First-principles data

## beta-Zn2V2O7 (C2/m)
r2SCAN results
remark: elastically unstable
elastic constant (C44): 9.2 GPa
elastic constant (C55): 39.3 GPa
elastic constant (C66): 0.3 GPa
elastic constant (C15): 36.7 GPa
elastic constant (C25): 14.4 GPa
elastic constant (C35): 11.6 GPa

## Ti$_2$TaB$_6$ (P6/mmm, #191)
r2SCAN results
elastic constant (C11): 667 GPa
elastic constant (C12): 92.6 GPa
elastic constant (C13): 135 GPa
elastic constant (C33): 482 GPa
elastic constant (C44): 266 GPa